DFT results

Ti4FeNi in P4/mmm was studied in PET-OMat-S (machine-learned potential), where its formation energy equals -0.28 eV/atom.